Simulation summary

Within LDA, ε-iron monosilicide [P2<sub>1</sub>3] (remark: doubtful: it includes the strain energy of another functional's geometry) is found to have a ΔE<sub>f</sub> of -0.53 eV per atom. In experiments on FeSi (P213), the formation enthalpy is -19 kcal/mol, or -0.412 eV/atom (298 K).

Within PET-OMAD-S+D3(BJ) (machine-learned potential), In4TeSeS2 [P3m1] is found to have a ΔE<sub>f</sub> of -0.43 eV per atom.

Within GGA-PBEsol, NaBCl<sub>4</sub> [Cmcm] is found to have a ΔE<sub>f</sub> of -1.28 eV per atom.

Within GGA-PBE, BiSbS<sub>3</sub> [C2] is found to have a ΔE<sub>f</sub> of -0.24 eV per atom.